First-principles data

- clean TiN(100), bis(ethylcyclopentadienyl)ruthenium adsorbed on a full inhibitor layer of 1,2-ethanedithiol (bound by ethanedithiol → C2H5S2* + ½ H2; 3.4 per nm²), less one molecule per cell,, 1.78 nm² cell: transition-state theory on optB88-vdW//r2SCAN+rVV10 (remark: not checked against measurements; the reference layer relaxed to a lower form; with estimated vibrations) Arrhenius activation energy of molecular desorption (250 °C) 1.28 eV, log10 of the rate constant of molecular desorption in s⁻¹ (150 °C) 3.0, log10 of the rate constant of molecular desorption in s⁻¹ (250 °C) 5.9, log10 of the rate constant of molecular desorption in s⁻¹ (350 °C) 7.9
- bare Ru(0001) surface, tris(tert-butoxy)(hydroxy)silane adsorbed on a full inhibitor layer of aniline (bound by aniline → C6H6N* + ½ H2; 1.9 per nm²), 1.57 nm² cell: transition-state theory on optB88-vdW//r2SCAN+rVV10 (remark: not checked against measurements; with estimated vibrations) Arrhenius activation energy of molecular desorption (250 °C) 1.61 eV, log10 of the rate constant of molecular desorption in s⁻¹ (150 °C) 0.5, log10 of the rate constant of molecular desorption in s⁻¹ (250 °C) 4.2, log10 of the rate constant of molecular desorption in s⁻¹ (350 °C) 6.7
- bare Mo(110) surface, dicarbonyl(methylcyclopentadienyl)(nitrosyl)molybdenum adsorbed on a full inhibitor layer of aniline (bound by aniline → C6H6N* + ½ H2; 2.6 per nm²), less one molecule per cell,, 1.54 nm² cell: transition-state theory on optB88-vdW//r2SCAN+rVV10 (remark: not checked against measurements; the adsorbed molecule has taken so much charge that it has all but reacted; with estimated vibrations) Arrhenius activation energy of molecular desorption (250 °C) 5.68 eV, log10 of the rate constant of molecular desorption in s⁻¹ (150 °C) -46.3, log10 of the rate constant of molecular desorption in s⁻¹ (250 °C) -33.4, log10 of the rate constant of molecular desorption in s⁻¹ (350 °C) -24.6
- amorphous HfO2 with 6.7 OH/nm² after O-H* + Ru(dmpd)2 → O-Ru(dmpd)* + Hdmpd, H2 adsorbed, 1.19 nm² cell: transition-state theory on HSE06-D3(BJ)//r2SCAN+rVV10 (remark: not checked against measurements; one patch of a glass that a learned potential made; the precursor's own reaction is doubtful) Arrhenius activation energy of molecular desorption (250 °C) 0.27 eV, log10 of the rate constant of molecular desorption in s⁻¹ (150 °C) 12.2, log10 of the rate constant of molecular desorption in s⁻¹ (250 °C) 12.9
- a-SiO2 slab with 4.1 surface OH per nm², bis(hexafluoroacetylacetonato)copper adsorbed, 2.90 nm² cell: transition-state theory on HSE06-D3(BJ)//r2SCAN+rVV10 (remark: not checked against measurements; one patch of a glass that a learned potential made; the slab has a lower form) Arrhenius activation energy of molecular desorption (250 °C) 1.17 eV, log10 of the rate constant of molecular desorption in s⁻¹ (150 °C) 4.7, log10 of the rate constant of molecular desorption in s⁻¹ (250 °C) 7.4, log10 of the rate constant of molecular desorption in s⁻¹ (350 °C) 9.2, log10 of the rate constant of molecular desorption in s⁻¹ (450 °C) 10.5
- bare W(110) surface, bis(cyclopentadienyl)dihydridomolybdenum adsorbed on a full inhibitor layer of aniline (bound by aniline → C6H6N* + ½ H2; 2.7 per nm²), less one molecule per cell,, 1.48 nm² cell: transition-state theory on rev-vdW-DF2//r2SCAN+rVV10 (remark: not checked against measurements; with estimated vibrations) Arrhenius activation energy of molecular desorption (250 °C) 1.67 eV, log10 of the rate constant of molecular desorption in s⁻¹ (150 °C) -2.0, log10 of the rate constant of molecular desorption in s⁻¹ (250 °C) 1.8, log10 of the rate constant of molecular desorption in s⁻¹ (350 °C) 4.4
- half-monolayer Cl adsorbed in the fourfold hollows of Cu(100) (c(2×2) overlayer), HfCl4 adsorbed, 1.01 nm² cell: transition-state theory on optB88-vdW//r2SCAN+rVV10 (remark: not checked against measurements) Arrhenius activation energy of molecular desorption (250 °C) 0.42 eV, log10 of the rate constant of molecular desorption in s⁻¹ (150 °C) 11.1, log10 of the rate constant of molecular desorption in s⁻¹ (250 °C) 12.1, log10 of the rate constant of molecular desorption in s⁻¹ (350 °C) 12.7, log10 of the rate constant of molecular desorption in s⁻¹ (450 °C) 13.1
- amorphous Si3N4 with 4.3 NH2 and 4.3 NH per nm², carrying the product of N-H* + Ru(acac)3 → N-Ru(acac)2* + Hacac, H2 adsorbed, 2.33 nm² cell: transition-state theory on optB88-vdW//r2SCAN+rVV10 (remark: not checked against measurements; one patch of a glass that a learned potential made; the slab has a lower form) Arrhenius activation energy of molecular desorption (250 °C) 0.02 eV, log10 of the rate constant of molecular desorption in s⁻¹ (150 °C) 12.5, log10 of the rate constant of molecular desorption in s⁻¹ (250 °C) 12.6, log10 of the rate constant of molecular desorption in s⁻¹ (350 °C) 12.6, log10 of the rate constant of molecular desorption in s⁻¹ (450 °C) 12.6
- amorphous Al2O3 with 7.2 OH per nm², diethylzinc adsorbed on a full inhibitor layer of (dimethylamino)trimethylsilane (bound by SiMe3(NMe2) + H* → SiC3H9* + C2H7N; 2.7 per nm²), 1.11 nm² cell: transition-state theory on ωB97M-V//r2SCAN+rVV10 (remark: not checked against measurements; one patch of a glass that a learned potential made; the slab has a lower form; with estimated vibrations) Arrhenius activation energy of molecular desorption (250 °C) 0.70 eV, log10 of the rate constant of molecular desorption in s⁻¹ (150 °C) 8.7, log10 of the rate constant of molecular desorption in s⁻¹ (250 °C) 10.3, log10 of the rate constant of molecular desorption in s⁻¹ (350 °C) 11.3